Simulation summary

| Formula | Case | Method | Remark | Result |
|---|---|---|---|---|
| Si(001)-(2×1):H with non-rebonded SB steps | reaction SiHCl3(g) + H* → SiHCl2* + HCl(g) (exchange with a surface group; the two bonds swap partners) at a surface Si atom at a step's edge, 4.73 nm² supercell | transition-state theory on ωB97M-V//r²SCAN+rVV10 | not checked against measurements | log₁₀ of the rate of crossing the barrier from the gas, per free site, in s⁻¹, at p = 1 Torr and T = 400 °C -15.3; log₁₀ of the rate of crossing the barrier from the gas, per free site, in s⁻¹, at p = 1 Torr and T = 600 °C -11.3; log₁₀ of the rate of crossing the barrier from the gas, per free site, in s⁻¹, at p = 1 Torr and T = 800 °C -8.7; log₁₀ of the rate of crossing the barrier from the gas, per free site, in s⁻¹, at p = 1 Torr and T = 1000 °C -6.9; lg(k/s⁻¹), adsorbed state → TS, at 400 °C -6.8; lg(k/s⁻¹), adsorbed state → TS, at 600 °C -2.3 |
| clean Si₀.₅Ge₀.₅(001)-(2×1) with a_in-plane = a_Si (ε = −2.0%) | reaction SiH2Cl2(g) → SiHCl2* + H* (dissociative adsorption; SiHCl2 goes to the Si atom and H to the Ge atom) at the two atoms of one dimer (bare Si and bare Ge), 2.36 nm² supercell | transition-state theory on r²SCAN+rVV10 | this method missed its lab check on barriers; one random arrangement of the alloy | log₁₀ of the rate of crossing the barrier from the gas, per free site, in s⁻¹, at p = 1 Torr and T = 400 °C 1.0; log₁₀ of the rate of crossing the barrier from the gas, per free site, in s⁻¹, at p = 1 Torr and T = 600 °C 1.1; log₁₀ of the rate of crossing the barrier from the gas, per free site, in s⁻¹, at p = 1 Torr and T = 800 °C 1.3; log₁₀ of the rate of crossing the barrier from the gas, per free site, in s⁻¹, at p = 1 Torr and T = 1000 °C 1.4; lg(k/s⁻¹), adsorbed state → TS, at 400 °C 8.8; lg(k/s⁻¹), adsorbed state → TS, at 600 °C 9.6 |
| α-cristobalite SiO2(101) with 4.9 Si-CH3 per nm² | etch step (*O)3Si(CH3) + HCl(g) → (*O)3SiCl + CH4(g) (HCl replacing CH3), cell area 1.63 nm² | transition-state theory on rev-vdW-DF2//r²SCAN+rVV10 | r2SCAN+rVV10 missed its lab check on barriers | base-10 logarithm of the reaction rate in s⁻¹ per unoccupied site, starting from the gaseous reactant at 1 Torr and 25 °C -25.6; base-10 logarithm of the reaction rate in s⁻¹ per unoccupied site, starting from the gaseous reactant at 1 Torr and 250 °C -13.5; base-10 logarithm of the reaction rate in s⁻¹ per unoccupied site, starting from the gaseous reactant at 1 Torr and 600 °C -6.9; log₁₀[k(25 °C)/s⁻¹] for reaction from the adsorbed complex -20.8; log₁₀[k(250 °C)/s⁻¹] for reaction from the adsorbed complex -6.7; log₁₀[k(600 °C)/s⁻¹] for reaction from the adsorbed complex 0.8 |
| (10-10)-oriented AlN functionalized with a single NH₂ at every surface Al site and a single H at every surface N site | reaction N-AlMe2* + N → N-AlMe(CH2)* + NH (hydrogen abstraction by a radical; following N-H* + AlMe3 → N-AlMe2* + CH4; the grafted Al is bonded to one N and one NH2 of the surface), cell area 0.93 nm² | transition-state theory on RPBE//r²SCAN+rVV10 | not checked against measurements | base-10 logarithm of the forward reaction rate (s⁻¹ per vacant site) for the gaseous reactant at 1 Torr and 100 °C -1.5; base-10 logarithm of the forward reaction rate (s⁻¹ per vacant site) for the gaseous reactant at 1 Torr and 200 °C -0.1; base-10 logarithm of the forward reaction rate (s⁻¹ per vacant site) for the gaseous reactant at 1 Torr and 300 °C 0.8; base-10 logarithm of the forward reaction rate (s⁻¹ per vacant site) for the gaseous reactant at 1 Torr and 400 °C 1.5 |